Simulation summary

At the DFT-PBEsol level, a neutral zinc-on-sulfur antisite defect (Zn_S) in zinc-blende ZnS [F-43m, #216] (simulation box of 32 atoms) shows a mean outward shift of the defect site's first shell of neighbours of 0.121 Å and a largest shift of a host atom of 0.121 Å.
At the DFT-PBEsol level, a neutral vacant titanium site (Vac_Ti) in Co4NbTi [F-43m, #216] (simulation box of 24 atoms) shows a mean outward shift of the defect site's first shell of neighbours of -0.042 Å and a largest shift of a host atom of 0.243 Å.
At the DFT-PBE level, a neutral vacant germanium site (Vac_Ge) (site 11 of 11) in Ge11C [P3m1, #156] (simulation box of 36 atoms) shows a mean outward shift of the defect site's first shell of neighbours of -0.468 Å and a largest shift of a host atom of 0.472 Å.
At the DFT-PBE level, a neutral vacant oxygen site (Vac_O) (next to 2 Sb and 1 Zn) in ZnSb2O4 (zinc antimonite) [P4_2/mbc, #135] (simulation box of 28 atoms) shows a mean outward shift of the defect site's first shell of neighbours of -0.069 Å and a largest shift of a host atom of 0.213 Å.
At the DFT-PBEsol level, a neutral vacant nickel site (Vac_Ni) in NiCeAs [P6_3/mmc, #194] (simulation box of 24 atoms) shows a mean outward shift of the defect site's first shell of neighbours of -0.036 Å and a largest shift of a host atom of 0.036 Å.
At the DFT-r2SCAN level, a neutral Ge vacancy (site 2 of 2) in HfZrGe2O8 [C2] (24-atom cell) shows a mean outward shift of the defect site's first shell of neighbours of 0.119 Å and a largest shift of a host atom of 0.128 Å.
At the DFT-PBEsol level, a neutral rhenium-on-titanium antisite defect (Re_Ti) (next to 12 Re and 4 Ti) in Ti5Re24 [I-43m, #217] (simulation box of 29 atoms) shows a mean outward shift of the defect site's first shell of neighbours of -0.012 Å and a largest shift of a host atom of 0.072 Å.
At the DFT-PBEsol level, a neutral antimony-on-platinum antisite defect (Sb_Pt) in C1b PtMnSb (simulation box of 24 atoms) shows a mean outward shift of the defect site's first shell of neighbours of 0.190 Å and a largest shift of a host atom of 0.253 Å.
At the DFT-PBEsol level, a neutral magnesium-on-zinc antisite defect (Mg_Zn) (site 2 of 2) in ordered Mg0.4Zn0.6O [Imm2, #44] (simulation box of 30 atoms) shows a mean outward shift of the defect site's first shell of neighbours of -0.009 Å and a largest shift of a host atom of 0.013 Å.
According to DFT-PBEsol, a neutral vacant tellurium site (Vac_Te) (next to 1 Cd and 3 Zn) in ordered Cd0.5Zn0.5Te [P3m1, #156] (simulation box of 36 atoms) has a mean outward shift of the defect site's first shell of neighbours of -0.052 Å and a largest shift of a host atom of 1.156 Å.
At the DFT-r2SCAN level, a neutral Al vacancy (site 2 of 2) in Ga2AlSb3 [Pm] (24-atom cell) shows a mean outward shift of the defect site's first shell of neighbours of -0.200 Å and a largest shift of a host atom of 0.259 Å.
According to DFT-PBEsol, a neutral phosphorus-on-antimony antisite defect (P_Sb) in ordered GaP0.5Sb0.5 [P-4m2, #115] ((001)-oriented, in-plane biaxial strain of +1%, supercell size 32 atoms) has a mean outward shift of the defect site's first shell of neighbours of -0.198 Å and a largest shift of a host atom of 0.199 Å.
At the DFT-PBEsol level, a neutral Ga vacancy (site 3 of 3) in Ga3AlP2As2 [P3m1] (32-atom cell) shows a mean outward shift of the defect site's first shell of neighbours of -0.163 Å and a largest shift of a host atom of 0.350 Å.
At the DFT-PBE level, a neutral vacant hafnium site (Vac_Hf) (site 2 of 3) in Hf2CN [C2/m, #12] (simulation box of 24 atoms) shows a mean outward shift of the defect site's first shell of neighbours of 0.096 Å and a largest shift of a host atom of 0.151 Å.
At the DFT-r2SCAN level, a neutral vacant nitrogen site (Vac_N) (next to 3 Mg and 1 Sn) in MgSnN2 (magnesium tin nitride) [R3m, #160] (simulation box of 28 atoms) shows a mean outward shift of the defect site's first shell of neighbours of 0.140 Å and a largest shift of a host atom of 0.260 Å.
At the DFT-PBE level, a neutral Ni vacancy (site 2 of 2) in MgNiO2 [C2/m] (24-atom cell) (remark: doubtful) shows a mean outward shift of the defect site's first shell of neighbours of 0.153 Å and a largest shift of a host atom of 0.223 Å.